At the r2SCAN on r2SCAN+rVV10 geometries level, an In atom (in C2H6In; bonded to 2 C, and to O of the surface) of the adsorbed product of the step InMe3 → InMe2* + Me* on (2×2)-O/Ru(0001) (0.25 ML, hcp hollow) (θ = 0.99 nm⁻²) (remark: the product may have lower forms) shows a Bader charge of In (ground state) of 1.32 e, a Bader charge of In (with the core hole, counting its charge) of 1.49 e and an adsorbate's gain of Bader electrons with the core hole (which overstates the charge transfer) of 0.65.
At the LC-ωPBE-D3(BJ)/SMD//B3LYP-D4 level, the aqueous cleavage of the Ge-Si bond of Ge(SiH3)2(OH)-SiH3 (a cluster model of SiGe) by F⁻ with NH4⁺ (3 further explicit waters, etchant at 1 mol/L, its parts already together, direct path with no adduct) (remark: this method missed its lab check; rough, as its top isn't a saddle; ωB97M-V's barriers for Ge and SiGe are far above those from measured etch rates) shows a Gibbs energy barrier at 25 °C (largest rise from the reactants or any minimum reached first) of 163.7 kJ/mol and a log10 of the Eyring rate per bond in s⁻¹ (25 °C, 1 mol/L of preassociated etchant) of -15.9.
According to r2SCAN, Ge migration by the vacancy mechanism in WC in P-6m2 (on C's site, paired with a vacancy of C) has a Bader charge of Ge (at the transition state) of -0.21 e, a magnetic moment of Ge (at the transition state) of 0 μB, a relaxation volume (at the transition state) of 12.0 Å³, a shortest Ge-C distance (at the transition state) of 2.00 Å and a shortest Ge-W distance (at the transition state) of 2.30 Å.
At the r2SCAN+rVV10 with HSE06 band edges level, interstitial Mn in AsGeSe in #52 (remark: a lower state may be missing; less sure for a partly filled d or f shell; a charge may not be stable) shows a transition level above valence band (-1/-2) of 2.08 eV, a transition level below conduction band (-1/-2) of 0.19 eV, a transition level above valence band (-2/-3) of 2.11 eV and a transition level below conduction band (-2/-3) of 0.16 eV.
According to HSE06 on r2SCAN+rVV10 geometries, wurtzite Al0.75Sc0.25N in which Ca replaces 4.17% of the cations and O replaces 4.17% of the anions (stress-free, one Al34Sc12Ca2N46O2 SQS, most favourable unconstrained ferroelectric reversal path identified in a cell of 48 f.u.) has a theoretical band gap (at the transition state) of 4.15 eV.
At the r2SCAN+rVV10 on rescaled rev-vdW-DF2 geometries level, subsurface interstitial C under the Si-terminated C49-TiSi2(021) surface (axes a < c < b, 1.2 C atoms/nm², most stable site up to 2.37 Å deep) (remark: the same calculation in rev-vdW-DF2 missed its lab check on pure metals; the real surface would probably be partly covered by its own adatoms) shows an absorption energy (C taken from gaseous CH4 minus 2 H2, negative if exothermic) of 2.44 eV and an energy relative to C on the surface of 1.05 eV.
According to LAK on r2SCAN geometries, a Zn atom (bonded to 4 O; 3.68 Å from the defect) at an O vacancy (charge +2; the missing O was bonded to 1 Ga and 2 Zn; nearest metals Zn at 1.8 Å, Ga at 2.4 Å, Zn at 2.5 Å, Zn at 2.7 Å and Ga at 2.8 Å) in amorphous In-Ga-Zn oxide (In:Ga:Zn = 1:3:6) (remark: such values missed their lab check; a learned potential made the glass; includes a lasting rearrangement of the glass) has a quadrupole coupling C_Q of ⁶⁷Zn of 22.1 MHz.
At the r2SCAN+rVV10 level, Li/Hf co-substituted GaN in the layered hexagonal phase, kept flat, with cation-site fractions of 4.17% and 8.33%, respectively (σ = 0, single SQS configuration, Ga42Hf4Li2N48) shows a volume per cation site of 22.61 Å³ and a c/a ratio of 1.396.